Crystal & Space group & Case & Functional & Remark & Result \\
\hline
MgGa2Se4 & R3m & - & optB88-vdW & - & energy of formation -0.7 eV per atom \\
CsMnSb & P4/nmm & - & SevenNet-l3i5 (machine-learned potential) & - & volume 38 Å³ per atom \\
Ba4Zn6TlInSn8 & I-42m & - & DFT-PBEsol & - & calculated band gap 0.0 eV \\
SrCuBi & P4/nmm & - & DFT (r2SCAN) & without LO-TO splitting & top optical phonon 128 cm⁻¹ \\
NaGaSbH & P63mc & - & SevenNet-l3i5 (machine-learned potential) & - & volume 23 Å³ per atom \\
K3TeO3F3 & R3 & (0001)-plane biaxial strain: -1.5% & hybrid DFT (HSE06) & - & calculated band gap 4.8 eV \\
MnPt7Si2 & I4/mmm & -2% uniaxial strain along [001] & DFT-PBEsol & - & density of states within about 0.2 eV of the Fermi level 0.436 states/eV per atom; spin polarisation near the Fermi level 10.05 %; largest spin moment on one atom 3.744 μB; energy relative to the unstrained cell 3.927 meV/atom; uniaxial stress, positive in tension -3.993 GPa \\
RbY2TlSe4 & P-6m2 & - & WC & doubtful: it includes the strain energy of another functional's geometry & energy of formation -1.7 eV per atom \\